Compound, Symmetry, experiment, Theory, Result
La3Ni4Si2, C2/m, -, r²SCAN, imaginary part of the interband dielectric function at 3 eV 12; imaginary part of the interband dielectric function at 5 eV 7.3
CsCl-type barium monoselenide, -, BaSe (Fm-3m): band gap 3.7 eV, HSE06, calculated VBM–CBM gap 2.0 eV
Fr2Hg3Sn2S8, P-1, -, r2SCAN+rVV10, average volume per atom 30 Å^3/atom
CuFeCrS4, P4122, -, HSE06, calculated VBM–CBM gap 0.2 eV
Gd2 Ge4 Ti3, #62, -, r²SCAN, Ge 4s PDOS per atom integrated over occupied states 1.3; centroid of the occupied Ge 4s PDOS (EF = 0) -8.74 eV; Ge 4p PDOS per atom integrated over occupied states 3.1; centroid of the occupied Ge 4p PDOS (EF = 0) -2.65 eV
Cu1 Nb1 Pt5, #123, -, r²SCAN, calculated energy gap including spin-orbit interaction 0.00 eV
Fr4 H10 Mg3, #64, -, r²SCAN, energy above hull (E_hull) 0.0 meV atom⁻¹; crystal density 4.92 g/cm^3; formation enthalpy with spin-orbit coupling -0.307 eV/atom
Ag1 Al2 Ir2 Mn1 Ti2, #115, -, r²SCAN, Ag 4d PDOS per atom integrated over occupied states 9.7; centroid of the occupied Ag 4d PDOS (EF = 0) -6.15 eV; Al 3p PDOS per atom integrated over occupied states 2.5; centroid of the occupied Al 3p PDOS (EF = 0) -3.89 eV